Q: What does r2SCAN meta-GGA give for CaPt3PdB in P6/mmm?
A: The lattice constant a is 5.446 Å and the lattice parameter c is 7.569 Å.